Calculations on a free pair of neutral silicon and titanium atoms (pair energy minus the sum of the isolated-atom energies, lowest state found) with scalar-relativistic LDA (remark: not checked against measurements) yield an interaction energy ΔE_int at 0.45 Å of 915.8 eV, an interaction energy ΔE_int at 0.5 Å of 679.1 eV, an interaction energy ΔE_int at 0.6 Å of 403.4 eV, an interaction energy ΔE_int at 0.7 Å of 260.0 eV, an interaction energy ΔE_int at 0.8 Å of 172.3 eV and an interaction energy ΔE_int at 0.9 Å of 109.0 eV.